Computed values

compound	symmetry	theory	heat of formation [eV per atom]
LiIn3Bi	I4mm	r2SCAN+rVV10	-0.12
Rh3In2S2 shandite	-	DFT-r2SCAN	-0.62
RbKPtTe2	Imm2	r2SCAN+rVV10	-0.94
Ti4Mo2TcCu	P4/mmm	DFT-PBE	-0.20